DFT results

## ordered K0.5Rb2.5AgBr2 in C2/m, no. 12
DFT (r2SCAN) results
formation energy: -1.31 eV/atom